HSE06@PBE predicts that the (010) surface of BiF3 (Pnma) (3.6 Å film) has an ionization potential of 9.3 eV.
HSE gives Ti4N4SO (Cm) (remark: doubtful: it includes the strain energy of another functional's geometry) an energy of mixing from Ti2N2O and Ti2N2S in the Cmc21 structure of 3.547 meV/atom.
PET-MAD-S 1.6 (machine-learned potential) gives Zr2Hf2N3 (R3m) (remark: without LO-TO splitting) a highest zone-center phonon of 549 cm-1.
PBE+rVV10L+U predicts that lithium on the cobalt site in a sheet of CoCl2 (x_Li = 8.33%) has a net spin moment of the cell of 32 μB and a largest spin moment on one atom of 2.621 μB.
LDA predicts that a neutral O interstitial in WO3 (P-421m) (32-atom cell) has a computed widest gap near the Fermi level of 0.759 eV and a computed gap between filled and empty levels of 0.099 eV. Experiment gives WO3 (P21/c) a band gap of 2.6 eV (n-type).
MACE-MPA-0 (machine-learned potential) gives nitrogen on the oxygen site (4-fold site) in ZnHgO2 (P3m1) (1/18 substitution) a substitution energy of 3.6 eV.
PET-OMAD-S (machine-learned potential) gives Zr8C7N (Fm-3m) a bulk modulus of 221 GPa.
r²SCAN predicts that a neutral aluminum-on-titanium antisite (site 3 of 3) in Al8WTi3 (Amm2) (36-site supercell) has a density of states within about 0.4 eV of the Fermi level of 0.471 states/eV per atom.
GGA-PBE gives a substitutional zinc atom (site 1 of 2) in dhcp Cu (x_Zn = 2.78%) a density of states within about 0.4 eV of the Fermi level of 0.325 states/eV per atom.
RPBE gives Ga2AlTiO6 (R3) a magnetic moment of 0.1 μB/atom.
LDA gives a two-dimensional structure of Ga4Se3S (Cm) (1 ML) a computed smallest direct gap of 2.241 eV.
MACE-MPA-0+D3(BJ) (machine-learned potential) gives Nb2VTaO10 (Cm) (remark: doubtful: the cell and its end members may not have kept one structure) an energy of mixing from TaNbO5 and VNbO5 in the C2/m structure of 3.866 meV/atom.